With LDA, we obtain for In2SbN (space group P-4m2, no. 115) an average volume per atom of 23.4 Å^3/atom.
With r2SCAN+SOC, we obtain for the Ba-Au-Sn compound Ba2Au2Sn (space group Immm, no. 71) ((100) biaxial strain, ε = -1.5%) an average volume per atom of 29.9 Å^3/atom.
With RS-DDH, we obtain for KLaZr2O6 (space group Imm2) a computed smallest direct gap of 5.772 eV.
Calculations on the Mo-Ni-Al-Ga compound Mo2Ni4Al3Ga3 (space group I4/mmm, no. 139) with MACE-MPA-0 (machine-learned potential) (remark: without LO-TO splitting) yield a highest optical phonon frequency at Γ of 302 cm^-1.
Calculations on hafnium tungsten vanadium carbide (HfW2VC4) (space group P4/mmm, no. 123) with PET-MAD-S 1.6 (machine-learned potential) (remark: without LO-TO splitting) yield a highest optical phonon frequency at Γ of 731 cm^-1.
With HSE06, we obtain for NaZn2AlS4 (space group I-42m) a computed bandgap energy of 3.58 eV.
With PBEsol, we obtain for Ba2HgSOBr2 (space group Cm, no. 8) a CBM effective mass of 0.56 m0.
With SCAN, we obtain for the Ag-Sn compound AgSn (space group Pmma, no. 51) (remark: doubtful: it includes the strain energy of another functional's geometry) a formation energy from the elements of 0.19 eV/atom.
Calculations on InAl4Sb5 (space group I-4m2) (-1.6% biaxial strain in the (001) plane) with PBEsol yield an elastic strain energy of 3.782 meV per atom and an avg. in-plane stress (+ = tension) of -1.277 GPa.
With SOGGA, we obtain for the Ru-Ni-Al compound RuNi4Al5 (space group P4/mmm, no. 123) a N(E) within ~0.2 eV of E_F of 0.455 states/eV per atom.
Calculations on Be2TeO (space group Cmmm) with r2SCAN (remark: doubtful) yield a CBM effective mass of 0.30 m0.
With PBEsol, we obtain for the Hf-Ir-Au compound HfIrAu2 (space group P4/mmm, no. 123) a formation energy from the elements of -0.41 eV/atom.